Simulation summary

Compound	Case	Method	Remark	Result
zircon-type HfSiO4	Co_Hf defect, total spin moment of 4 μB in the -1 charge state and 3 μB in the -2 charge state	HISS	a real capture probably passes through an excited state; such barriers missed their lab check, and real ones can be far lower	Marcus capture barrier (hole capture at charge -2) 0.65 eV
pristine β-Si3N4(0001)	C atom (in C6H18N3Ti; bonded to 3 H and N; one of 6 alike) of reacted Ti(NMe2)4 (split into C6H18N3Ti (on N and Si) and C2H6N (on Si)), 0.67 nm⁻² coverage	PBEsol ΔSCF on r2SCAN+rVV10 geometries	not checked against measurements; the surface is metastable, as it has a lower form; other products may be lower	core-level C 1s binding-energy shift (relative to C bonded to 3 H and N in gaseous Ti(NMe2)4, a mean over 8 such atoms) 0.27 eV
In-Ga-Zn oxide (amorphous, 1:4:1 metal atomic ratio)	Zn atom (neighbours O at 1.92, 1.99 and 2.00 Å; H at 1.78 Å; nearest metal In at 2.90 Å; 1.78 Å from the defect) at interstitial H (charge -1; as H on metal; nearest metals Zn at 1.8 Å, In at 1.9 Å, Ga at 2.9 Å, Zn at 2.9 Å and In at 3.1 Å)	LAK on r2SCAN geometries	such values missed their lab check; a learned potential made the glass; usually not the lowest form at this charge	quadrupole coupling C_Q of ⁶⁷Zn 30.7 MHz; field-gradient asymmetry η 0.28
CdTe	F_Te-v_Cd pair, lowest-energy configuration for each charge state	DD-r2SCAN	not checked against measurements	relaxation volume (charge -1, Fermi level at the valence band top) -29.2 Å³; relaxation volume (charge -1, Fermi level at the conduction band bottom) -42.5 Å³; slope of the formation energy with tensile biaxial strain in the (001) plane (charge -1, Fermi level at the valence band top, minimum over orientations) 36 meV/%; slope of the formation energy with tensile biaxial strain in the (001) plane (charge -1, Fermi level at the valence band top, maximum over orientations) 80 meV/%; slope of the formation energy with tensile strain under uniaxial stress along [110] (charge -1, Fermi level at the valence band top, minimum over orientations) 17 meV/%; slope of the formation energy with tensile strain under uniaxial stress along [110] (charge -1, Fermi level at the valence band top, maximum over orientations) 62 meV/%
the gas-phase ligand exchange TiF4 + SnCl4 → TiClF3 + SnCl3F	-	transition-state theory with Eckart tunneling on ωB97M-V//ωB97X-D3(BJ)	not checked against measurements	log10 of the rate constant in cm³ molecule⁻¹ s⁻¹ (100 °C, high-pressure limit) -18.5; log10 of the rate constant in cm³ molecule⁻¹ s⁻¹ (200 °C, high-pressure limit) -17.6; log10 of the rate constant in cm³ molecule⁻¹ s⁻¹ (300 °C, high-pressure limit) -16.9; log10 of the rate constant in cm³ molecule⁻¹ s⁻¹ (400 °C, high-pressure limit) -16.5
otherwise H-passivated (110) surface of Si	band of the Si-H stretch of SiH bonded to Ge and two Si (one mode per cell) at the reacting site after the step SiH2Cl2(g) → SiH2Cl* + Cl* (at two bonded surface atoms (bare Si and bare Ge)), in-plane cell area of 1.3 nm²	PBEsol	the product may have lower forms	mean length of the stretching bonds 1.508 Å
subsurface interstitial N under the Ni/Si-terminated NiSi(010) surface	axes b < a < c, 1.7 N atoms/nm², most stable site up to 2.15 Å deep	rev-vdW-DF2	a host atom moved far off its site; metastable, as a structure with a displaced host atom lies lower	height of N above the clean surface's top atoms -0.45 Å; distance from N to the nearest Si 1.73 Å; distance from N to the nearest Ni 1.97 Å; Bader charge of N -1.78 e
bilayer of GaSe-type GaInTe2 (Te-Ga-In-Te from the bottom) on GaSe-type GaInTe2 (Te-In-Ga-Te from the bottom) sliding from AbbA BaaB to AbbA CbbC stacking	anion positions in capital letters, lowest atomic plane first	LDA	not checked against measurements	lattice constant (fixed at the lone layer's) 4.118 Å; sliding barrier (out of AbbA CbbC stacking) 37.34 meV per unit cell; sliding barrier per area (out of AbbA CbbC stacking) 2.542 meV/Å²; sliding barrier (out of AbbA BaaB stacking) 20.82 meV per unit cell; peak interlayer shear stress (out of AbbA CbbC stacking) 558 MPa
amorphous In-Ga-Zn oxide (In:Ga:Zn = 1:1:2)	O atom (bonded to 2 In and 2 Zn; 2.62 Å from the defect) at interstitial H (charge -1; as a hydroxyl; nearest metals Zn at 2.2 Å, In at 2.4 Å, Zn at 2.4 Å, Zn at 2.7 Å and Zn at 3.0 Å)	HSE06 on r2SCAN geometries	such values missed their lab check; a learned potential made the glass; it may ionize in a larger cell; metals trap two of the electrons, and in HSE06 such forms are almost never as stable as charge +1	quadrupole coupling C_Q of ¹⁷O -2.00 MHz
single Au adatom on clean TaC(100)	-	RPBE	the same calculation in r2SCAN+rVV10 missed its lab check on metal adatoms	adsorption energy from the free atom (negative if bound) -2.127 eV
etch reaction of Ge(GeH3)2(OH)-GeH3 with N(CH3)4⁺/OH⁻ (germanium cluster model, Ge-Ge bond breaking, aqueous)	reactants plus 3 explicit H2O, preformed etchant complex conc. 1 M, direct non-adduct route	r2SCAN-D4/SMD//B3LYP-D4	this method missed its lab check; ωB97M-V's barriers for Ge and SiGe are far above those from measured etch rates	Gibbs energy barrier at 25 °C (largest rise from the reactants or any minimum reached first) 77.2 kJ/mol; log10 of the Eyring rate per bond in s⁻¹ (25 °C, 1 mol/L of preassociated etchant) -0.7
Se on Si's site near the interface of pseudomorphic Si0.75Ge0.25 on Si(001)	2.1 Å from the interface 1 plane, in Si0.75Ge0.25, coordinated to 4 Si	HSE06	one site in one model; this method missed its lab check	transition level above valence band of Si (+1/0) 0.91 eV; transition level below conduction band of Si (+1/0) 0.22 eV